{"compound": "Sc3Ru2", "space_group": "P63/m", "method": "PET-MAD-S 1.6 (machine-learned potential)", "E_form [eV atom⁻¹]": -0.3}
{"compound": "Na₂KCl₃", "space_group": "Immm, #71", "system": "uniaxial [100] strain of +3%", "method": "PET-OMAD-S (machine-learned potential)", "volume per atom [Å³ per atom]": 25}
{"compound": "V4Cr3AgO12", "space_group": "P1", "method": "r2SCAN meta-GGA", "magnetic moment [Bohr magnetons per atom]": 0.8}
{"compound": "gallium antimonide (GaSb)", "system": "uniaxial [001] strain of -2.4%", "method": "DFT-LDA", "energy relative to the unstrained structure [meV per atom]": 3.160, "uniaxial tensile stress (negative in compression) [GPa]": -1.437}
{"compound": "CrMo₃S₄Se₄", "space_group": "P3m1, #156", "system": "uniaxial [11-20] strain of +0.8%", "method": "rVV10", "energy relative to the unstrained structure [meV per atom]": 0.590, "uniaxial tensile stress (negative in compression) [GPa]": 1.244}
{"compound": "Cr₄MgO₈", "space_group": "F-43m, #216", "system": "AFM stacking of FM (001) layers", "method": "AM05", "largest local magnetic moment (spin contribution) [μ_B]": 2.316}
{"compound": "Zr₂N₂O", "space_group": "I4/mmm, #139", "method": "DFT (PBEsol)", "E_form [eV atom⁻¹]": -2.4}
{"compound": "ordered Hg₀.₅Zn₀.₅Te", "space_group": "P-4m2, #115", "method": "r²SCAN0", "calculated direct gap Eg,dir [eV]": 1.836}
{"compound": "Fe₄MnV", "space_group": "P-6m2, #187", "method": "MACE-MPA-0 (machine-learned potential)", "volume per atom [Å³ per atom]": 12}
{"compound": "Zr₄HfCN₄", "space_group": "R-3m, #166", "method": "MACE-MPA-0 (machine-learned potential)", "volume per atom [Å³ per atom]": 12}
{"compound": "ordered In₀.₅Ga₀.₂₅Sc₀.₂₅N", "space_group": "P3m1, #156", "system": "in the In₂GaAlN₄ lattice", "method": "DFT (PBEsol)", "calculated direct gap Eg,dir [eV]": 1.082}
{"compound": "Ga₅InPAs₅", "space_group": "Cm, #8", "system": "+3% biaxial (010) strain at constant perpendicular cell length", "method": "PBE+D3(BJ)", "energy relative to the unstrained structure [meV per atom]": 20.29, "mean biaxial stress (tension positive) [GPa]": 4.240}
{"compound": "zinc-blende beryllium telluride", "experiment": "smallest direct gap 4.1 eV (zinc blende, 300 K, optical reflection)", "method": "PBE0@PBE", "calculated direct gap Eg,dir [eV]": 5.149}
{"compound": "Ti4MoC2N3", "space_group": "R3m", "method": "r2SCAN meta-GGA", "density of states N(E) averaged over approximately EF ± 0.2 eV [states/eV per atom]": 0.417}
{"compound": "Bi₂SSeTe", "system": "two-dimensional (2D) nanosheet, +0.75% equibiaxial in-plane strain", "method": "PET-OMat-S (machine-learned potential)", "remark": "without LO-TO splitting", "highest optical phonon frequency at Γ [cm⁻¹]": 208}
{"compound": "ordered MgGe₀.₅Si₀.₅N₂", "space_group": "I-4, #82", "system": "pressure: 10 GPa", "method": "DFT (PBEsol)", "calculated Eg [eV]": 3.4}